DFT results

Formula; Space group; System; Method; Remark; Result
Pd3In2S2; R-3m; -; PBEsol; -; "C33 151.6 GPa; C44 28.82 GPa; polycrystalline Poisson's ratio ν (Hill average) 0.353; longitudinal sound velocity v_l (polycrystalline) 3.921 km s⁻¹; transverse sound velocity v_t of the polycrystalline aggregate 1.868 km s⁻¹; Θ_D (elastic) 237.2 K"
Sc3GaAlN5 (scandium gallium aluminum nitride); R3m, rhombohedral; +3% strain along [0001], no Poisson relaxation; r²SCAN; -; "lowest zone-center optical phonon frequency (negative if imaginary) 63.28 cm-1; mean electronic dielectric constant ε_∞ 5.875; static refractive index n(0) averaged over directions 2.424; birefringence Δn (n_e − n_o) -0.064"
In3AuBi4; I-42m; -; HSE06; -; computed band gap 0.00 eV
CrC (chromium carbide); Cmcm, orthorhombic; -; RPA@PBEsol; doubtful: it includes the strain energy of another functional's geometry; E_f 0.33 eV per atom
K2CdSiSe4; I-42m; -; PET-OMAD-S (machine-learned potential); without LO-TO splitting; top zone-centre optical mode 425 cm-1
La2Y2PSbBi2; P2/m, monoclinic; -; r²SCAN; -; "mean interatomic distance between lanthanum and its 6 nearest neighbouring atoms 3.163 Å; mean interatomic distance between yttrium and its 6 nearest neighbouring atoms 3.161 Å"
stannite Cu2HgSiTe4; I-42m; -; vdW-DF-cx; -; volume per atom 27.8 Å³/atom
MgCd4Te5; I-4m2; -; LDA; -; volume per atom 33.0 Å³/atom